Calculated properties

Mg4Ag15Sn (P4/mmm) | DFT-r2SCAN | ratio of absorption cross-section to particle volume for a small sphere suspended in water at wavelengths of 400 to 700 nm 25 μm²/μm³ | ratio of absorption cross-section to particle volume for a small sphere suspended in water at wavelengths of 700 to 1350 nm 1.3 μm²/μm³
Gd2HfN3 (P-3m1) | DFT-r2SCAN | ratio of absorption cross-section to particle volume for a small sphere suspended in water at wavelengths of 400 to 700 nm 11 μm²/μm³ | ratio of absorption cross-section to particle volume for a small sphere suspended in water at wavelengths of 700 to 1350 nm 30 μm²/μm³